Computed values

Within PET-MAD-S 1.6 (machine-learned potential), CdPbTe₂ (space group P3m1) is found to have a mean atomic volume of 41 Å³ per atom.
Within PBEsol, RuMo₂Ti₂ (space group I4/mmm) (uniaxially strained by -2.4% along [100]) is found to have a mean atomic volume of 15 Å³ per atom.
Au₄MgSb₂ (space group P4₂/mnm) was studied in MACE-MPA-0 (machine-learned potential), where its mean atomic volume equals 23 Å³ per atom.
Within PBEsol, Ga4AlAs2Sb3 (space group Imm2) is found to have a mean atomic volume of 26 Å³ per atom.
Within r2SCAN, Al₅Ni₄Ti (space group P4/mmm) ((001) plane strained biaxially by +2%) is found to have a mean atomic volume of 13 Å³ per atom.
ZnNi₂Sc₂ (space group Immm) was studied in r2SCAN, where its mean atomic volume equals 16 Å³ per atom.
Within PET-MAD-S 1.6 (machine-learned potential), Zn₂CdBa (space group R3m) is found to have a mean atomic volume of 27 Å³ per atom.
RbCO (space group I4/mmm) was studied in r2SCAN, where its mean atomic volume equals 19 Å³ per atom.
Fe4ZnGaN2 (space group P-6m2) was studied in HSE06 (remark: doubtful: the cell isn't fully relaxed), where its mean atomic volume equals 11 Å³ per atom.
Within r2SCAN, Ag₂VTa₅ (space group P4̄m2) is found to have a mean atomic volume of 17 Å³ per atom.
Within MACE-MPA-0 (machine-learned potential), PtCo₄Mn (space group P2/m) (uniaxially strained by +1.5% along [100]) is found to have a mean atomic volume of 12 Å³ per atom.
Sr2MnReO6 (space group Fm-3m) was studied in CHGNet 0.3.0 (machine-learned potential), where its mean atomic volume equals 13 Å³ per atom.